{"compound": "monoclinic HfO2", "space_group": "P21/c", "system": "C on O's site next to Y on Hf's site, charge 0, spin 1/2, on the O site with 3 Hf at a mean 2.08 Å, about C1 symmetry, nucleus: O with 1 C at 1.47 Å and 3 Hf at 2.22 Å, 1.47 Å from the atom with the most spin", "method": "r2SCAN on HSE06 geometries", "eQV_zz/h at the ¹⁷O nucleus [MHz]": -7.50, "spin density integrated over the atom's Voronoi cell [electrons]": 0.069}
{"compound": "m-zirconium oxide", "system": "vacancy on the O sublattice complexed with Ti replacing Zr (V_O–Ti_Zr), charge +1, spin 1/2, on the O site with 3 Zr at a mean 2.09 Å, about C1 symmetry, nucleus: O with 2 Zr at 2.00 to 2.12 Å and 1 Ti at 2.11 Å, 2.11 Å from the atom with the most spin", "method": "r2SCAN on HSE06 geometries", "remark": "the sign means little, as η is near 1", "eQV_zz/h at the ¹⁷O nucleus [MHz]": 1.63}